* 8-layer stack of H-MoTe2 in AbA BcB CaC AbA BcB CaC AbA BcB stacking, atomic planes listed from the bottom, A/B/C for anions and a/b/c for cations: r2SCAN+rVV10 perpendicular separation of neighbouring atomic planes across the gap between layers 7 and 8 from the bottom 3.575 Å
* 8-layer stack of BN in Ab Bc Ca Ab Bc Ca Ab Bc stacking, atomic planes listed from the bottom, A/B/C for anions and a/b/c for cations: r2SCAN+rVV10 perpendicular separation of neighbouring atomic planes across the gap between layers 7 and 8 from the bottom 3.277 Å